DFT results

compound	symmetry	method	result
CCdFO3Rb	P-6m2	r²SCAN shifted to the HSE06 gap	static refractive index n(0) 1.63; ion-clamped dielectric constant 2.67; n at 589 nm 1.65; long-wavelength birefringence 0.122; optical birefringence at 589 nm 0.131; reciprocal dispersive power 50
CaLaPdSi2	C2/m	r2SCAN meta-GGA	E_form -0.9 eV/atom
MnCoAl2	P4/mmm	r2SCAN meta-GGA	ρ × λ (worst axis) 17.7 ×10⁻¹⁶ Ω m²; transport spin polarization 27 %
tin tetrahydride	C2/c	r²SCAN+rVV10	convex hull distance ΔE_hull 259 meV per atom; cohesion energy 2.31 eV/atom; calculated density 2.78 g cm⁻³; formation energy with SOC 0.256 eV/atom